First-principles data

| compound | space group | case | method | remark | result |
|---|---|---|---|---|---|
| spinel NiCo<sub>2</sub>S<sub>4</sub> | - | ε<sub>biax</sub> = -2.4% in the (110) plane | PBEsol | - | average DOS within approximately ±0.4 eV of the Fermi level 0.496 states/eV per atom; average in-plane normal stress (+ tensile, − compressive) -6.474 GPa |
| VSn3S6Se2 | P2/m | +1.6% biaxial strain in the (001) plane, other dimensions held | LDA | - | average DOS within approximately ±0.4 eV of the Fermi level 0.394 states/eV per atom; spin polarization around the Fermi energy 41.26 %; maximum site-projected spin moment 0.858 μ_B |
| Ti<sub>2</sub>CoNiSi<sub>2</sub> | P2<sub>1</sub>/m | - | RPBE | doubtful: the average over energy may be far from the value at the Fermi level itself, and can even change the other way | average DOS within approximately ±0.4 eV of the Fermi level 0.723 states/eV per atom |
| SnTeO<sub>5</sub> | Amm2 | - | PBEsol | doubtful | average DOS within approximately ±0.4 eV of the Fermi level 0.132 states/eV per atom |
| CsNaCd<sub>8</sub>Bi<sub>6</sub> | Pmmm | - | PBEsol | - | average DOS within approximately ±0.4 eV of the Fermi level 0.292 states/eV per atom |
| ScTaFe<sub>4</sub> | P-6m2 | non-spin-polarized | PBE | - | average DOS within approximately ±0.4 eV of the Fermi level 1.436 states/eV per atom |
| HfNbTi<sub>2</sub>O<sub>8</sub> | Pm | sheared by +3.6% between the [100] and [010] axes | RPBE | doubtful | average DOS within approximately ±0.4 eV of the Fermi level 0.325 states/eV per atom; spin polarization around the Fermi energy 43.19 % |
| PdAu<sub>2</sub>In<sub>3</sub> | Cmmm | - | r²SCAN | doubtful | average DOS within approximately ±0.4 eV of the Fermi level 0.352 states/eV per atom |